Calculated properties

compound & space group & system & functional & result & measured \\
\hline
YScLa$_{2}$O$_{6}$ & P$\bar{3}$m1 & - & DFT (PBEsol) & computed band gap 1.6 eV & - \\
CuAu-ordered GaSb$_{0.5}$As$_{0.5}$ & - & - & PET-OMAD-S (machine-learned potential) & volume 26 Å³ per atom & - \\
Sc3InGa2N6 & Cm & -0.75% biaxial strain in the (001) plane & MACE-MPA-0 (machine-learned potential) & energy relative to the unstrained cell 1.182 meV/atom; mean in-plane stress, positive in tension -2.316 GPa & - \\
Co3GaN & Pm-3m & - & DFT (PBEsol) & volume 10 Å³ per atom & - \\
NbMo3C2N2 & P3m1 & +3.6% biaxial strain in the (0001) plane, other dimensions held & DFT (PBE) & density of states within about 0.2 eV of the Fermi level 0.320 states/eV per atom; energy relative to the unstrained cell 58.73 meV/atom; mean in-plane stress, positive in tension 22.81 GPa & - \\
gamma-CuTi-type ZrAg & - & (100)-plane biaxial strain: -1% & DFT-LDA & density of states within about 0.2 eV of the Fermi level 0.557 states/eV per atom; mean Fermi velocity 4.987 10⁵ m/s; energy relative to the unstrained cell 1.752 meV/atom; mean in-plane stress, positive in tension -1.488 GPa & - \\
CsK3 & Fm-3m & - & r2SCAN meta-GGA & lowest optical phonon at the zone centre (negative if imaginary) 44.98 cm⁻¹ & - \\
ordered Sn$_{0.25}$Ge$_{0.5}$Si$_{0.25}$O$_{2}$ & C2 & - & DFT (PBEsol) & transverse speed of sound in a polycrystal 2.246 km/s; elastic Debye temperature 292.8 K & - \\
ordered Ge$_{0.375}$Si$_{0.625}$ & Amm2 & (001)-plane biaxial strain: +4.5% & LAK & energy relative to the unstrained cell 43.63 meV/atom; mean in-plane stress, positive in tension 6.725 GPa & - \\
Hg2AsI & R3m & - & PBE+D3(BJ) & density of states within about 0.2 eV of the Fermi level 0.084 states/eV per atom & - \\
NaEu$_{2}$AlP$_{3}$ & C2/m & - & PBE+U & volume 24 Å³ per atom & - \\
Co$_{3}$Ni$_{5}$Si$_{8}$ & Pm & +2% [001] uniaxial strain & SevenNet-l3i5 (machine-learned potential) & energy relative to the unstrained cell 1.200 meV/atom; uniaxial stress, positive in tension 1.656 GPa & - \\
RbLiO & P63/mmc & - & optB88-vdW & bulk modulus 45 GPa & - \\
ScLaO$_{3}$ & C2/c & - & DFT (PBEsol) & density 5.869 g/cm³; mean distance to the nearest neighbour 2.134 Å; lattice constant a 9.902 Å; lattice constant b 5.693 Å; lattice constant c 9.875 Å; β of the conventional cell 109.5 ° & ScLaO3 (perovskite, Pnma): density = 5.786 g/cm³ (from unit-cell volume) \\
LiSrZrNbO$_{6}$ & F$\bar{4}$3m & - & SevenNet-l3i5 (machine-learned potential) & lowest optical phonon at the zone centre (negative if imaginary) -206.2 cm⁻¹ & - \\
VIrSi$_{2}$ & Pmc2$_{1}$ & (001) plane strained biaxially by -3%, remaining dimensions unchanged & r2SCAN meta-GGA & mean distance to the nearest neighbour 2.292 Å; shortest distance from Si to its first shell of neighbours 2.290 Å; longest distance from Si to its first shell of neighbours 2.591 Å & - \\
NbNiSi & F-43m & - & DFT (PBEsol) & elastic constant C44 80.47 GPa; Poisson's ratio (Hill average) 0.322; longitudinal speed of sound in a polycrystal 6.618 km/s; transverse speed of sound in a polycrystal 3.389 km/s; elastic Debye temperature 461.0 K & - \\
HfS$_{2}$ & - & free-standing 2D crystal, +2% uniaxial strain along the shortest lattice vector & DFT (PBEsol) & energy relative to the unstrained cell 3.508 meV/atom; uniaxial stress, positive in tension 1.545 N/m & - \\
tetragonal ZrOS & - & -3% uniaxial deformation along [110], cell otherwise fixed & PET-OMAD-S (machine-learned potential) & lowest optical phonon at the zone centre (negative if imaginary) 165.0 cm⁻¹ & - \\
Sr$_{2}$TiSnO$_{6}$ & I4/m & +0.75% [001] uniaxial strain & DFT (PBEsol) & volume 13 Å³ per atom & - \\
AgBP2S6 & - & sheet, -1.5% biaxial strain in its plane & DFT (PBE) & mean distance to the nearest neighbour 2.041 Å; height between the outermost atoms 3.604 Å; shortest distance from P to its first shell of neighbours 1.979 Å; longest distance from P to its first shell of neighbours 2.194 Å & - \\
ordered AuAl$_{1.25}$Ga$_{0.75}$ & P$\bar{4}$2m & - & PET-OMat-S (machine-learned potential) & volume 19 Å³ per atom & - \\
wurtzite GaSb & P63mc & - & DFT (PBE) & lattice constant a 4.381 Å; lattice constant c 7.220 Å; density 5.300 g/cm³; mean distance to the nearest neighbour 2.688 Å; shortest distance from Ga to its first shell of neighbours 2.688 Å; longest distance from Ga to its first shell of neighbours 2.700 Å & GaSb (F-43m): density = 5.62 g/cm³ (298 K) \\
NbMoCN & C2 & - & DFT (PBEsol) & volume 10 Å³ per atom & - \\